r2SCAN predicts that an O atom (bonded to 3 In and 1 Ga; 3.09 Å from the defect) at an O vacancy holding one H (charge +1; as H on metal; the missing O was bonded to 3 In and 1 Ga; nearest metals In at 2.1 Å, In at 2.1 Å, Ga at 2.4 Å, In at 2.6 Å and In at 3.6 Å) in amorphous InGaO_x (In/Ga = 3/1) (remark: such values missed their lab check; a learned potential made the glass) has a ¹⁷O QCC (C_Q) of 2.74 MHz and an asymmetry parameter η of the electric field gradient tensor of 0.71.

HSE06 on r2SCAN geometries gives an O atom (bonded to 1 In, 1 Ga and 2 Zn; 3.08 Å from the defect) at interstitial H (charge +1; as a hydroxyl; nearest metals In at 2.3 Å, In at 2.5 Å, In at 2.6 Å, Zn at 2.7 Å and In at 2.8 Å) in In-Ga-Zn oxide (amorphous, 3:2:1 metal atomic ratio) (remark: such values missed their lab check; a learned potential made the glass) a ¹⁷O QCC (C_Q) of 2.46 MHz.

HSE06 on r2SCAN geometries predicts that an O atom (bonded to 2 Ga and 1 Zn at 1.85 to 1.98 Å) in amorphous GaZnO_x (Ga/Zn = 2/1) (quenched, defect-free, sample ID 6) (remark: such values missed their lab check; a learned potential made the glass; the sign means little, as η is near 1) has a ¹⁷O QCC (C_Q) of -5.48 MHz.

HSE06 on r2SCAN geometries gives an O atom (bonded to 3 In and 1 Ga; 3.48 Å from the defect) at interstitial H (charge +1; as a hydroxyl; nearest metals In at 2.5 Å, In at 2.7 Å, Ga at 2.7 Å, In at 2.7 Å and In at 2.9 Å) in amorphous InGaO_x (In/Ga = 2/1) (remark: such values missed their lab check; a learned potential made the glass) a ¹⁷O QCC (C_Q) of 2.64 MHz.

LAK on r2SCAN geometries gives an O atom (bonded to 1 In and 2 Ga; 2.61 Å from the defect) at an O vacancy holding two H (charge 0; as two H on metals; the missing O was bonded to 3 Ga; nearest metals Ga at 1.9 Å, Ga at 2.3 Å, Ga at 2.7 Å, Ga at 3.0 Å and Ga at 3.3 Å) in amorphous InGaO_x (In/Ga = 1/2) (remark: such values missed their lab check; a learned potential made the glass; includes a lasting rearrangement of the glass) a ¹⁷O QCC (C_Q) of 4.72 MHz.

LAK on r2SCAN geometries gives an O atom (bonded to 2 Ga and 2 Zn; 2.73 Å from the defect) at an O vacancy (charge +2; the missing O was bonded to 4 Zn; nearest metals Zn at 1.8 Å, Zn at 2.1 Å, Zn at 2.4 Å, Zn at 2.5 Å and Ga at 3.0 Å) in amorphous Ga-Zn oxide (Ga:Zn = 1:1) (remark: such values missed their lab check; a learned potential made the glass) a ¹⁷O QCC (C_Q) of 2.93 MHz.

HSE06 on r2SCAN geometries predicts that an O atom (bonded to 3 Ga; 2.95 Å from the defect) at interstitial H (charge -1; as H on metal; nearest metals Ga at 1.5 Å, Zn at 2.2 Å, Ga at 2.7 Å, Ga at 3.0 Å and Ga at 3.3 Å) in amorphous GaZnO_x (Ga/Zn = 5/1) (remark: such values missed their lab check; a learned potential made the glass; usually not the lowest form at this charge; includes a lasting rearrangement of the glass) has a ¹⁷O QCC (C_Q) of 4.87 MHz.

r2SCAN predicts that an O atom (bonded to 3 In and 1 Zn; 3.76 Å from the defect) at interstitial H (charge +1; as a hydroxyl; nearest metals Zn at 2.5 Å, In at 2.6 Å, In at 2.6 Å, Zn at 2.7 Å and In at 2.8 Å) in amorphous InZnO_x (In/Zn = 2/1) (remark: such values missed their lab check; a learned potential made the glass) has a ¹⁷O QCC (C_Q) of -1.77 MHz and an asymmetry parameter η of the electric field gradient tensor of 0.43.

r2SCAN gives an O atom (bonded to 2 In, 1 Ga and 1 Zn; 2.56 Å from the defect) at an O vacancy with one H 5.5 Å away (charge +1; as H on metal; the missing O was bonded to 1 In and 2 Ga; the metals nearest to the vacant site are Ga at 1.8 Å, Ga at 2.1 Å, In at 2.3 Å, Ga at 2.8 Å and Ga at 3.3 Å) in In-Ga-Zn oxide (amorphous, 2:3:1 metal atomic ratio) (remark: such values missed their lab check; a learned potential made the glass) a ¹⁷O QCC (C_Q) of 1.75 MHz and an asymmetry parameter η of the electric field gradient tensor of 0.89.

r2SCAN gives an O atom (bonded to 2 In and 1 Zn; to 2 In and 2 Zn without the defect; 2.71 Å from the defect) at interstitial H (charge +1; as a hydroxyl; nearest metals Zn at 2.3 Å, In at 2.7 Å, Zn at 2.8 Å, In at 2.9 Å and Zn at 3.0 Å) in amorphous In-Zn oxide (In:Zn = 1:2) (remark: such values missed their lab check; a learned potential made the glass; includes a lasting rearrangement of the glass) a ¹⁷O QCC (C_Q) of 5.05 MHz and an asymmetry parameter η of the electric field gradient tensor of 0.17.

LAK on r2SCAN geometries gives an O atom (bonded to 3 In; 3.70 Å from the defect) at interstitial H (charge -1; as a hydroxyl; nearest metals In at 2.5 Å, In at 2.7 Å, In at 2.9 Å, In at 2.9 Å and In at 3.1 Å) in In$_{2}$O$_{3}$ in the amorphous state (remark: such values missed their lab check; a learned potential made the glass; the structure isn't a minimum in HSE06; it may ionize in a larger cell; metals trap two of the electrons, and in HSE06 such forms are almost never as stable as charge +1) a ¹⁷O QCC (C_Q) of 4.63 MHz.

r2SCAN gives an O atom (bonded to 2 Ga and 1 Zn at 1.82 to 1.98 Å) in In-Ga-Zn oxide (amorphous, 1:2:1 metal atomic ratio) (quenched, defect-free, sample ID 6) (remark: such values missed their lab check; a learned potential made the glass) a ¹⁷O QCC (C_Q) of 5.94 MHz and an asymmetry parameter η of the electric field gradient tensor of 0.34.

HSE06 on r2SCAN geometries gives an O atom (bonded to 2 In, 1 Ga and 1 Zn; to 1 In, 1 Ga and 1 Zn without the defect; 3.36 Å from the defect) at an O vacancy (charge +2; the missing O was bonded to 2 Ga and 2 Zn; nearest metals Ga at 1.9 Å, Zn at 2.4 Å, Ga at 2.4 Å, Zn at 2.5 Å and Zn at 3.6 Å) in amorphous In-Ga-Zn oxide (In:Ga:Zn = 2:1:3) (remark: such values missed their lab check; a learned potential made the glass; includes a lasting rearrangement of the glass; the sign means little, as η is near 1) a ¹⁷O QCC (C_Q) of -3.02 MHz.

HSE06 on r2SCAN geometries gives an O atom (bonded to 1 Ga and 3 Zn; 3.95 Å from the defect) at an O vacancy with one H 4.0 Å away (charge -1; as H on metal; the missing O was bonded to 2 Ga and 2 Zn; the metals nearest to the vacant site are Ga at 1.3 Å, Zn at 1.8 Å, Zn at 2.0 Å, Zn at 3.1 Å and Ga at 3.6 Å) in In-Ga-Zn oxide (amorphous, 1:3:6 metal atomic ratio) (remark: such values missed their lab check; a learned potential made the glass; metals trap two of the electrons, and in HSE06 such forms are almost never as stable as charge +1; includes a lasting rearrangement of the glass) a ¹⁷O QCC (C_Q) of -2.83 MHz.

HSE06 on r2SCAN geometries gives an O atom (bonded to 1 In and 2 Ga; 3.46 Å from the defect) at an O vacancy holding two H (charge +2; as one H on metal and a hydroxyl; the missing O was bonded to 3 In and 1 Ga; nearest metals In at 2.0 Å, In at 2.2 Å, Ga at 2.4 Å, In at 2.8 Å and In at 3.8 Å) in amorphous InGaO_x (In/Ga = 1/1) (remark: such values missed their lab check; a learned potential made the glass) a ¹⁷O QCC (C_Q) of 4.51 MHz.

LAK on r2SCAN geometries predicts that an O atom (bonded to 1 In and 2 Ga; 3.55 Å from the defect) at an O vacancy (charge +2; the missing O was bonded to 1 In and 2 Ga; nearest metals Ga at 2.1 Å, Ga at 2.2 Å, In at 2.8 Å, In at 3.4 Å and In at 3.5 Å) in amorphous In-Ga-Zn oxide (In:Ga:Zn = 3:1:1) (remark: such values missed their lab check; a learned potential made the glass) has a ¹⁷O QCC (C_Q) of 5.03 MHz.

r2SCAN predicts that an O atom (bonded to 2 In and 2 Ga; to 1 In and 2 Ga without the defect; 3.43 Å from the defect) at an O vacancy (charge +2; the missing O was bonded to 3 Ga and 1 Zn; nearest metals Ga at 2.1 Å, Ga at 2.3 Å, Ga at 2.3 Å, Zn at 2.4 Å and Ga at 3.0 Å) in In-Ga-Zn oxide (amorphous, 1:3:2 metal atomic ratio) (remark: such values missed their lab check; a learned potential made the glass) has a ¹⁷O QCC (C_Q) of 3.86 MHz and an asymmetry parameter η of the electric field gradient tensor of 0.53.

LAK on r2SCAN geometries gives an O atom (bonded to 2 In and 1 Ga; 2.85 Å from the defect) at an O vacancy (charge 0; the missing O was bonded to 1 In, 2 Ga and 1 Zn; nearest metals Ga at 1.6 Å, Ga at 1.6 Å, In at 2.2 Å, Zn at 2.4 Å and In at 3.7 Å) in amorphous In-Ga-Zn oxide (In:Ga:Zn = 2:1:1) (remark: such values missed their lab check; a learned potential made the glass) a ¹⁷O QCC (C_Q) of 4.08 MHz.

r2SCAN predicts that an O atom (bonded to 1 In, 1 Ga and 1 Zn; 3.10 Å from the defect) at an O vacancy holding one H (charge -1; as H on metal; the missing O was bonded to 2 In and 2 Zn; nearest metals Zn at 1.8 Å, Zn at 2.0 Å, In at 2.1 Å, In at 2.6 Å and Zn at 3.8 Å) in amorphous InGaZnO4 (remark: such values missed their lab check; a learned potential made the glass; it may ionize in a larger cell; metals trap two of the electrons, and in HSE06 such forms are almost never as stable as charge +1) has a ¹⁷O QCC (C_Q) of 5.96 MHz and an asymmetry parameter η of the electric field gradient tensor of 0.33.

HSE06 on r2SCAN geometries gives an O atom (neighbours Zn at 1.95 Å (which has 4 O), In at 2.01 Å (6 O), In at 2.06 Å (6 O); 2.41 Å from the defect) at an O vacancy with one H 3.6 Å away (charge -1; as H on metal; the missing O was bonded to 3 In and 1 Ga; the metals nearest to the vacant site are Zn at 1.5 Å, Ga at 1.6 Å, In at 2.5 Å, Zn at 2.8 Å and Zn at 3.5 Å) in amorphous In-Ga-Zn oxide (In:Ga:Zn = 3:1:2) (remark: such values missed their lab check; a learned potential made the glass; it may ionize in a larger cell; metals trap two of the electrons, and in HSE06 such forms are almost never as stable as charge +1) a ¹⁷O QCC (C_Q) of 4.05 MHz and an asymmetry parameter η of the electric field gradient tensor of 0.86.

HSE06 on r2SCAN geometries predicts that an O atom (bonded to 4 In; 3.28 Å from the defect) at an O vacancy holding one H (charge +1; as H on metal; the missing O was bonded to 4 In; nearest metals In at 2.1 Å, In at 2.3 Å, In at 2.5 Å, In at 2.6 Å and Ga at 3.3 Å) in In-Ga-Zn oxide (amorphous, 4:1:1 metal atomic ratio) (remark: such values missed their lab check; a learned potential made the glass) has a ¹⁷O QCC (C_Q) of 3.23 MHz.

r2SCAN gives an O atom (bonded to 1 Ga and 2 Zn at 1.82 to 1.98 Å) in In-Ga-Zn oxide (amorphous, 1:1:4 metal atomic ratio) (quenched, defect-free, sample ID 6) (remark: such values missed their lab check; a learned potential made the glass) a ¹⁷O QCC (C_Q) of 4.74 MHz and an asymmetry parameter η of the electric field gradient tensor of 0.12.

HSE06 on r2SCAN geometries predicts that an O atom (bonded to 1 In and 2 Ga at 1.87 to 2.12 Å) in amorphous InGaO_x (In/Ga = 1/5) (quenched, defect-free, sample ID 4) (remark: such values missed their lab check; a learned potential made the glass; the sign means little, as η is near 1) has a ¹⁷O QCC (C_Q) of -3.42 MHz.

r2SCAN gives an O atom (bonded to 2 In and 2 Zn at 1.90 to 2.28 Å) in amorphous InZnO_x (In/Zn = 1/5) (quenched, defect-free, sample ID 3) (remark: such values missed their lab check; a learned potential made the glass) a ¹⁷O QCC (C_Q) of -2.68 MHz and an asymmetry parameter η of the electric field gradient tensor of 0.40.

r2SCAN predicts that an O atom (bonded to 3 Ga at 1.84 to 2.04 Å) (the lower in coupling of 2 such) in amorphous Ga2O3 (defect-free, quenched sample 7) (remark: such values missed their lab check; a learned potential made the glass) has a ¹⁷O QCC (C_Q) of 4.68 MHz and an asymmetry parameter η of the electric field gradient tensor of 0.57.

r2SCAN predicts that an O atom (bonded to 2 In and 2 Ga; 2.47 Å from the defect) at an O vacancy with one H 3.5 Å away (charge -1; as H on metal; the missing O was bonded to 2 In and 1 Zn; the metals nearest to the vacant site are In at 1.6 Å, Zn at 1.7 Å, Zn at 1.8 Å, In at 3.6 Å and Zn at 4.0 Å) in In-Ga-Zn oxide (amorphous, 2:1:2 metal atomic ratio) (remark: such values missed their lab check; a learned potential made the glass; metals trap two of the electrons, and in HSE06 such forms are almost never as stable as charge +1) has a ¹⁷O QCC (C_Q) of 3.00 MHz and an asymmetry parameter η of the electric field gradient tensor of 0.07.

LAK on r2SCAN geometries gives an O atom (bonded to 1 In and 3 Zn; 3.45 Å from the defect) at an O vacancy (charge 0; the missing O was bonded to 3 In and 1 Zn; nearest metals In at 2.1 Å, In at 2.1 Å, Zn at 2.6 Å, In at 2.9 Å and Zn at 3.7 Å) in In-Ga-Zn oxide (amorphous, 10:1:1 metal atomic ratio) (remark: such values missed their lab check; a learned potential made the glass) a ¹⁷O QCC (C_Q) of -2.19 MHz.

r2SCAN predicts that an O atom (bonded to 1 In and 3 Zn at 2.02 to 2.23 Å) in amorphous InZnO_x (In/Zn = 1/1) (quenched, defect-free, sample ID 6) (remark: such values missed their lab check; a learned potential made the glass) has a ¹⁷O QCC (C_Q) of 3.17 MHz and an asymmetry parameter η of the electric field gradient tensor of 0.76.

HSE06 on r2SCAN geometries predicts that an O atom (bonded to 4 Zn; 2.90 Å from the defect) at an O vacancy holding two H (charge 0; as two H on metals; the missing O was bonded to 1 Ga and 3 Zn; nearest metals Ga at 1.8 Å, Zn at 2.0 Å, Zn at 2.7 Å, Zn at 2.8 Å and Zn at 3.1 Å) in amorphous GaZnO_x (Ga/Zn = 1/5) (remark: such values missed their lab check; a learned potential made the glass) has a ¹⁷O QCC (C_Q) of 3.01 MHz.

LAK on r2SCAN geometries predicts that an O atom (bonded to 3 Ga; 3.13 Å from the defect) at interstitial H (charge -1; as a hydroxyl; nearest metals Zn at 2.7 Å, In at 2.7 Å, In at 3.1 Å, Zn at 3.2 Å and Ga at 3.3 Å) in amorphous In-Ga-Zn oxide (In:Ga:Zn = 1:4:1) (remark: such values missed their lab check; a learned potential made the glass; metals trap two of the electrons, and in HSE06 such forms are almost never as stable as charge +1) has a ¹⁷O QCC (C_Q) of 5.16 MHz.

HSE06 on r2SCAN geometries gives an O atom (bonded to 4 In at 2.13 to 2.23 Å) in amorphous InZnO_x (In/Zn = 5/1) (quenched, defect-free, sample ID 7) (remark: such values missed their lab check; a learned potential made the glass; the sign means little, as η is near 1) a ¹⁷O QCC (C_Q) of 2.24 MHz.